MnCoPtGa in F-43m | r²SCAN | modulus of the Mn atomic spin moment with SO coupling: 3.61 μB | modulus of the Co atomic spin moment with SO coupling: 1.52 μB | modulus of the Pt atomic spin moment with SO coupling: 0.22 μB | total spin magnetic moment with spin-orbit coupling: 5.13 μB per formula unit